Crystal, Space group, System, Theory, Remark, Result
H/Ge(100)-(2×1) with H-Ge-Ge-H dimers, -, "etch step (*Ge)2(*GeH)GeH + H2(g) → (*Ge)(*GeH)GeH2 + *GeH (H2 breaking the Ge-Ge back bond), 1.28 nm² cell", rev-vdW-DF2//r²SCAN+rVV10, r2SCAN+rVV10 missed its lab check on barriers, "forward barrier from the adsorbed state 2.21 eV; transition-state energy minus the sum of the isolated reactant energies 2.15 eV; reverse barrier 1.33 eV; overall reaction barrier, taken as the greatest climb from any state to one after it 2.21 eV"
wurtzite-structure GaN containing 4.17 at.% lithium and 8.33 at.% silicon relative to total cations, -, "stress-free, one quasi-random Ga42Si4Li2N48 cell", r²SCAN+rVV10, -, mean net Bader charge of Ga 1.67 e; mean net Bader charge of Si 3.15 e; mean net Bader charge of Li 0.87 e; mean net Bader charge of N -1.76 e
amorphous ternary oxide containing indium and zinc in a mole ratio of 1 to 2, -, H on metal at an O vacancy holding two H (charge 0), r2SCAN, "such values missed their lab check, which had only other elements; a learned potential made the glass", "mean magnitude of the ²H quadrupolar coupling constant C_Q over 4 sites 0.044 MHz; min. absolute ²H QCC (C_Q, 4 sites) 0.035 MHz; highest absolute value of C_Q(²H) across 4 sites 0.055 MHz; standard deviation (1σ) of the magnitude of the ²H quadrupolar coupling constant C_Q over 4 sites 0.009 MHz"
"PH_ad → H_ad + P_ad on MoSi2(10-11) (hexagonal, Si termination)", -, -, RPBE//rev-vdW-DF2, not checked against measurements, "energy change of the surface reaction, each species adsorbed on its own -0.69 eV"
gas-phase reaction Al(C2H5)F2 → Al(C2H5)F + F, -, -, a collision-limit estimate on ωB97M-V//PBE0-D3(BJ) with Lindemann falloff, not checked against measurements, "upper bound on the rate constant as log10(k/s⁻¹), 300 °C, 100 Pa N2 -42.9"
surface reaction Si2H6(ads) + Cl(ads) → SiH3SiH2(ads) + HCl(ads) on Co/Si-terminated CoSi(100), -, -, rev-vdW-DF2, not checked against measurements, "energy change of the surface reaction, each species adsorbed on its own 0.43 eV"
amorphous ternary oxide containing indium and gallium in a mole ratio of 2 to 1, -, hydroxyl's O at interstitial H (charge +1), HSE06 on r²SCAN geometries, such values missed their lab check; a learned potential made the glass; some sites include a lasting rearrangement of the glass, average absolute ¹⁷O quadrupole coupling constant C_Q for 8 sites 5.06 MHz; lowest absolute value of C_Q(¹⁷O) across 8 sites 3.35 MHz; max abs(C_Q) of ¹⁷O over 8 sites 7.46 MHz; standard deviation (1σ) of the magnitude of the ¹⁷O quadrupolar coupling constant C_Q over 8 sites 1.22 MHz; size of the quadrupole coupling C_Q of ¹⁷O (mean over the 3 sites where it's bonded to 3 In) 4.50 MHz; ¹⁷O C_Q magnitude (mean of the 3 sites with 1 In and 2 Ga neighbors) 4.76 MHz
zirconium diboride (ZrB2), No. 191, "AlB2-type structure, in shear on (0001) along [1-100], other stresses relaxed", r2SCAN, -, strain normal to the shear plane at 21% shear strain 5.6 %
CH2C(CH2)O* + O* → CH2C(CH)O* + OH* on Ru(10-15), -, -, optB88-vdW//rev-vdW-DF2, the same calculation in rev-vdW-DF2 missed its lab check, E_a relative to separately adsorbed reactants 1.77 eV
the gas-phase ligand exchange BCl3 + Al(N(CH3)2)3 → BCl2N(CH3)2 + Al(N(CH3)2)2Cl, -, -, PBE0-D3(BJ)//ωB97X-D3(BJ), not checked against measurements, H(TS) − ΣH(isolated starting reactants) at 298 K for step 2 of 2 on the singlet path -173.4 kJ/mol
amorphous Ga-Zn oxide (Ga:Zn = 2:1), -, "Zn atom (bonded to 5 O; 3.61 Å from the defect) at interstitial H (charge +1; as a hydroxyl; nearest metals Ga at 2.2 Å, Ga at 2.3 Å, Ga at 2.6 Å, Ga at 2.8 Å and Ga at 3.4 Å)", LAK on r²SCAN geometries, such values missed their lab check; a learned potential made the glass, ⁶⁷Zn quadrupole coupling constant (C_Q) 24.4 MHz
N-doped stepped Ir(211) (one dopant atom on the Ir site 4.6 Å below the surface), -, N relaxes off the site, rev-vdW-DF2, -, signed vertical distance of N above the clean slab's top atoms -5.55 Å; off-center displacement of N 1.01 Å; nearest-neighbor N–Ir distance 1.98 Å; N Bader charge -0.68 e; max. host atom displacement 0.07 Å
silicon (Si), No. 227, "ordered alloy with Sn on 1 of 16 Si sites, neutral Si15Sn cell of symmetry F-43m, in shear on (111) along [11-2], other stresses relaxed", r2SCAN, -, deformation energy (1.4% strain in shear) 0.7 meV atom⁻¹; deformation energy (3.5% strain in shear) 4.4 meV atom⁻¹; deformation energy (7% strain in shear) 17.0 meV atom⁻¹; deformation energy (10.5% strain in shear) 36.6 meV atom⁻¹; deformation energy (14% strain in shear) 62.0 meV atom⁻¹; deformation energy (17.5% strain in shear) 91.8 meV atom⁻¹
atomic N adsorbed on Hf/N-terminated HfN(100), -, -, rev-vdW-DF2, the program warned about an electronic state, "d_min(N–Hf), adsorbate N to surface Hf 2.00 Å"
amorphous Si3N4 with surface densities of 4.3 NH2 and 4.3 NH per nm², -, "reaction [C5H7O2]* + Ru(chd)(CO)3 → [C5H7O2]Ru(chd)(CO)2* + CO (Ru(chd)(CO)3 = tricarbonyl(1,3-cyclohexadiene)ruthenium) at a full inhibitor layer of acetylacetone (enol) (bound by Hacac + NH2* → C5H7O2* + NH3; 3.4 per nm²), less one molecule per cell,, 1.16 nm² cell", HSE06-D3(BJ)//r²SCAN+rVV10, not checked against measurements; its edge-sharing tetrahedra may be unusually reactive; one patch of a glass that a learned potential made; the separated products may be too high; the slab has a lower form, reaction energy between isolated reactants and isolated products 0.87 eV
cobalt (Co), No. 194, "free-standing 0.43 nm diameter [10-10] nanowire, 6 atoms per repeat", r²SCAN on rescaled PBEsol geometries, a lower magnetic state may have been missed, "electronic density of states at the Fermi energy, N(E_F) 0.273 states/(eV atom)"
wurtzite-structure AlN containing 16.7 at.% calcium and 16.7 at.% hafnium relative to total cations, -, "(0001) film at -3% biaxial strain, one quasi-random Al32Ca8Hf8N48 cell", LDA, not checked against measurements, a-axis lattice parameter 3.179 Å; unit-cell parameter c 5.247 Å
borophosphosilicate glass (BPSG) with 3 B and 2 P atoms per 14 Si atoms (Si28B6P4O75 cell), -, "one NO molecule, at one cell's lowest site, centred 3 Å from the nearest atom of the undisturbed glass, closest contact O to O 2.86 Å", PBE0-D3(BJ) on r²SCAN+rVV10 geometries, not checked against measurements; the glass is a bond-switching model; the search can miss sites where the gas takes an electron or reacts, "E_sol (vs. free gas, < 0 if bound) -0.27 eV"
layered Ruddlesden-Popper perovskite Ba2TiO4, -, "(001) film at -2% biaxial strain, space group I4/mmm, the ideal Ruddlesden-Popper cell's axes a ≤ b", PBEsol on r²SCAN+rVV10 geometries, not checked against measurements, "avg. Ba Born effective charge (BEC, aa component) 2.74 e; mean Born effective charge Z*_bb of Ba 2.74 e; average Born effective charge of Ba along the c axis 2.82 e; avg. Ti Born effective charge (BEC, aa component) 6.97 e; mean Born effective charge Z*_bb of Ti 6.97 e; average Born effective charge of Ti along the c axis 4.77 e"
carbon (C), No. 227, "recoiling C atom, bonded to 4 C, 184-atom cell at 0 K, kicked along [-1 -0.48 0.9], 16° from pointing at a bonded neighbour, on a line that passes 0.4 Å from the C atom 1.5 Å ahead, one trajectory after a recoil of 56.3 eV", r²SCAN molecular dynamics, -, "t(E_pot,max) 34.6 fs; distance between the recoiling atom and its original site at the time of maximum PE 1.89 Å; d_min(C–C) reached in the cell 0.87 Å"
amorphous SiO2 with 4.1 OH groups/nm², -, "Zr atom (in C4H12N2Zr; bonded to 2 N, and to 2 O of the surface) of the adsorbed product of the step O-H* + O-Zr(NMe2)3* → (O)2Zr(NMe2)2* + HNMe2 (earlier: Zr(NMe2)4 binds at O-H and loses NMe2 as HNMe2), coverage 0.69 per nm²", r²SCAN ΔSCF on r²SCAN+rVV10 geometries, "its lab check passed, but had no case like this; one small patch, and a learned potential made the glass; the surface is metastable, as it has a lower form; its calibration, in a metal, may not carry over; the product may have lower forms; less sure for a transition metal in a compound", binding energy E_b of the zirconium 3d5/2 level with respect to the vacuum level of the surface without adsorbates (calibrated to one measured line) 186.77 eV
vacuum-separated Hf0.5Zr0.5O2 (011) slab containing 8 cation planes and constructed from the non-centrosymmetric orthorhombic structure (space group Pca2_1), -, "polar axis c, Hf and Zr in alternate planes, with 3 H2O taken up on each face and 1 × (H⁺ taken off on the positive face and H⁺ added on the negative face) per 37 Å² cell", r²SCAN+rVV10, not checked against measurements, "surface stress component parallel to the 5.25 Å lattice vector (positive = tensile) -0.53 N/m; τ_⊥ (surface stress normal to the 5.25 Å cell edge, tension positive) 0.87 N/m; magnitude of the surface shear stress along the 5.25 Å cell edge 0.10 N/m"
Sn-substituted perovskite BaTiO3 (5 Sn on Ti sites per 8 formula units), -, "one quasi-random cell, stress-free, space group Amm2", r²SCAN+rVV10, not checked against measurements, average bond length at the Ba sites 2.883 Å; min. Ba bond length 2.827 Å; ECN of Ba 12.0; maximum Ba displacement from the ideal position 0.06 Å; average bond length at the Ti sites 1.950 Å; min. Ti bond length 1.842 Å
H-precovered GaN(0001), -, "neutral Zn atom on Ga's site, H on three top atoms in four, 1.05 nm² cell", r²SCAN+rVV10, this method missed its lab check; the polar slab has an unscreened field, segregation energy from the fifth atomic layer to the top atomic layer (a covered site) (negative if favourable) 0.01 eV; segregation energy from the fifth atomic layer to the top atomic layer (a threefold site) (negative if favourable) -0.52 eV; fifth-to-third atomic layer segregation energy ΔE_seg (negative when energetically favored) 0.01 eV